Computed values

Within PET-OMat-S (machine-learned potential), a Va_Te⁰ center (site 1 of 6) in Mo₃S₂Te₆W (Cm) (24-atom cell, from the pure elements) (remark: doubtful: it includes the strain energy of another functional's geometry) is found to have a defect formation energy of 2.23 eV. A Va_Nb⁰ center in Cl₆NbRb₂ (Fm3̄m) (36-atom cell, from the pure elements) was studied in r²SCAN+SOC (remark: doubtful: it includes the strain energy of another functional's geometry), where its defect formation energy equals 6.44 eV.